{"compound": "Ba3Pd4Au4", "space_group": "I-42m, tetragonal", "system": "V_Ba (q = 0), supercell size: 33 atoms", "method": "r2SCAN+SOC", "density of states within about 0.4 eV of the Fermi energy [states/eV per atom]": 0.450}
{"compound": "IrPd5", "space_group": "P-6m2, hexagonal", "method": "PET-MAD-S 1.6 (machine-learned potential)", "lowest optical phonon frequency at Γ (imaginary shown as negative) [cm⁻¹]": 36.30}